{"formula": "TiNi4Zn2Ge", "sg": "#71", "xc": "r²SCAN+rVV10", "ΔHf [eV atom⁻¹]": -0.31}
{"formula": "Cd3HgS3Se", "sg": "#38", "xc": "DFT (r2SCAN)", "remark": "without LO-TO splitting", "highest optical phonon frequency at Γ [1/cm]": 282}
{"formula": "Hf3WCo2Ge3", "sg": "Amm2", "xc": "SevenNet-l3i5 (machine-learned potential)", "minimum optical phonon frequency ω_min at the Γ point (imaginary modes negative) [1/cm]": 67.26}
{"formula": "TiPt2CoGe2", "sg": "P-6m2", "xc": "DFT (PBEsol)", "net magnetization [μB per atom]": 0.15}
{"formula": "corundum-type vanadium sesquioxide", "sg": "#167", "case": "+0.5% (11-20) biaxial strain", "xc": "MACE-MPA-0 (machine-learned potential)", "strain energy [meV atom⁻¹]": 0.396, "mean in-plane stress (negative in compression) [GPa]": 1.217}
{"formula": "A15 V3Pt", "case": "-3% axial strain in the [111] direction", "xc": "PBEsol+DMFT", "maximum dynamically screened moment of a d shell in the paramagnetic state [Bohr magnetons]": 0.281, "max. d-shell μ_inst [Bohr magnetons]": 1.903, "m*/m_band": 1.318}
{"formula": "WNi7", "sg": "#187", "xc": "RPA@PBEsol", "remark": "doubtful: it includes the strain energy of another functional's geometry", "ΔHf [eV atom⁻¹]": 0.04}
{"formula": "AlRuNi2C", "sg": "P4/mmm", "xc": "DFT (PBEsol)", "average DOS within approximately ±0.2 eV of the Fermi level [states/eV per atom]": 0.498, "polycrystalline shear modulus in the Voigt-Reuss-Hill approximation [GPa]": 103.3, "Young's modulus (Voigt–Reuss–Hill average) [GPa]": 271.3, "C11 [GPa]": 395.1, "C12 [GPa]": 170.4, "C13 [GPa]": 129.4}
{"formula": "NbPd2Al", "sg": "#194", "xc": "PET-OMAD-S (machine-learned potential)", "polycrystalline shear modulus in the Voigt-Reuss-Hill approximation [GPa]": 65.64, "Young's modulus (Voigt–Reuss–Hill average) [GPa]": 174.9, "C11 [GPa]": 259.6, "C12 [GPa]": 138.1, "C13 [GPa]": 110.3, "C33 [GPa]": 334.0}
{"formula": "Hf4BP3", "sg": "Pm-3m", "case": "at 6 GPa", "xc": "LDA (VWN)", "calculated band gap [eV]": 0.00}
{"formula": "CdIn2SiO6", "sg": "#146", "case": "+3% axial strain in the [0001] direction", "xc": "rMS-RPBEl", "remark": "doubtful", "harmonic average of the effective mass of holes over crystal directions [mₑ]": 2.314}
{"formula": "YSc2InN4", "sg": "#47", "xc": "DFT (PBEsol)", "remark": "doubtful", "harmonic average of the effective mass of holes over crystal directions [mₑ]": 0.573}
{"formula": "ZrCo3", "sg": "#221", "xc": "DFT (r2SCAN)", "net magnetization [μB per atom]": 0.67}
{"formula": "Ru3Co2NiAl2", "sg": "P4/mmm", "xc": "PET-OMat-S (machine-learned potential)", "remark": "without LO-TO splitting", "highest optical phonon frequency at Γ [1/cm]": 332}
{"formula": "Rb2RuI6", "sg": "#225", "xc": "MACE-MPA-0 (machine-learned potential)", "ΔHf [eV atom⁻¹]": -0.87}
{"formula": "AgIn2F7", "sg": "#166", "xc": "DFT (PBEsol)", "ΔHf [eV atom⁻¹]": -2.13}